Calculations on Cr$_2$NiB$_2$ (Cmcm) with DFT (PBE) yield a formation energy of -0.39 eV/atom.